Task: estimate the LDA result for IrKS2 [P-3m1, No. 164].
Answer: electron band mass 0.42 mₑ

Q: What does r2SCAN+D3(BJ)-ATM give for CdHfN2 [P3m1, No. 156]?
A: The electron band mass is 0.23 mₑ.